First-principles data

La2In3Al (Fmmm), Zr substituting for La (14-fold site), 1 in 12 by optB88-vdW (remark: doubtful: it includes the strain energy of another functional's geometry) -> substitution energy 1.58 eV
La-Rh-Zn compound La2Rh3Zn (R-3m, #166) by r²SCAN+SOC -> density of states within about 0.4 eV of the Fermi level 0.447 states/eV per atom
Y3PtAuAgIn3 (P3) by DFT-HSE06 -> density of states within about 0.4 eV of the Fermi level 0.347 states/eV per atom
In4HgSe3 (indium mercury selenide) (Pmn21, #31), (110) face, 12.0 Å thin film by DFT-HSE06 -> computed smallest direct gap 0.750 eV
Mg-Zr-Ru-Rh compound MgZrRuRh (P4mm, #99), Sn replacing Mg, substitution level 1/8 by DFT-HSE06 -> substitution energy -1.14 eV
BaCaCdAs2 (barium calcium cadmium arsenide) (Cmc21, #36), (100) face, 4.4 Å thin film by DFT (LDA) -> electron affinity 2.15 eV
Ag-Cu compound AgCu6 (Immm, #71), (100) face, 3.9 Å thin film by DFT (LDA) -> computed band gap 0.00 eV
Ti3CoZn2 (P4/mmm) by OFR2 -> density of states within about 0.2 eV of the Fermi level 0.767 states/eV per atom
LiSc2NbN4 (lithium scandium niobium nitride) (Fmm2, #42), neutral vacancy on the N sublattice (next to 2 Li, 2 Nb and 2 Sc), 32 atoms/cell by DFT-HSE06 -> computed widest gap near the Fermi level 0.859 eV, computed gap between filled and empty levels 0.000 eV, net spin moment of the cell 1 μB, largest spin moment on one atom 0.035 μB
Ba5Ga2Bi5 (C2/m), (110) surface, 9.0 Å film by HISS (remark: doubtful: it includes the strain energy of another functional's geometry) -> surface energy 0.48 J/m²
TiWRu3Co3 (P4mm), neutral Ti-on-Co antisite (next to 6 Co, 2 Ru, 2 Ti and 2 W), 32-atom cell by r²SCAN+rVV10 -> density of states within about 0.4 eV of the Fermi level 0.985 states/eV per atom
germanium ditelluride(110) slab (I-42d, #122), 8.2 Å thin film by DFT-PBEsol -> surface energy 0.31 J/m²